First-principles data

[PBEsol] Cr4Al3 (I4/mmm), Zn substituting for Al (next to 8 Al and 6 Cr), 1 in 15: a = 2.952 angstrom, lattice constant c = 20.15 angstrom, avg. dopant–NN distance (14 neighbors) = 2.763 angstrom, atomic volume change ΔΩ/Ω_0 = -0.122 %
[r²SCAN] (010)-oriented Sr5Si4 surface (C2/m), 9.6 Å thick film: WF = 3.13 eV
[r2SCAN+D3(BJ)-ATM] In5P2AsSb2 (Cm), phosphorus-site oxygen, 1/6 substitution: substitution energy = -0.67 eV
[r²SCAN] Ba2MgAu6Si (R-3m), (11-20) surface, 6.7 Å film: WF = 4.05 eV
[r²SCAN] In8N4P2SbAs (P1): density of electronic states g(E) within roughly 0.4 eV on either side of the Fermi level = 0.160 states/eV per atom, mixing enthalpy with respect to Cm In4N2PAs and Cm In4N2PSb = 7.907 meV per atom
[r²SCAN] MnSc2Mg2S6, (110) film, thickness t ≈ 10 Å (ordered-cell indices), Te substitution at the outermost S sites: conduction band minimum below the vacuum level = 4.31 eV
[LDA] Hf3GaC (Cmcm) (remark: doubtful: it includes the strain energy of another functional's geometry): formation enthalpy = -0.73 eV atom⁻¹
[r²SCAN] HfSnK2Se4 (P2/m), neutral missing potassium atom (site 2 of 2), 32-atom supercell, elemental reference states (remark: doubtful): defect formation energy = 1.81 eV